Computed values

r2SCAN+rVV10 gives CsSnCl3 (I23) a total magnetic moment per atom of 0.00 μ_B/atom.

r2SCAN meta-GGA gives AlSn2F7 (C2/m) a total magnetic moment per atom of 0.00 μ_B/atom.

r2SCAN+U predicts that BeTi3B6O16 (R3m) has a total magnetic moment per atom of 0.00 μ_B/atom.

r2SCAN+rVV10 predicts that MgCd5As4 (I41/a) has a total magnetic moment per atom of 0.00 μ_B/atom.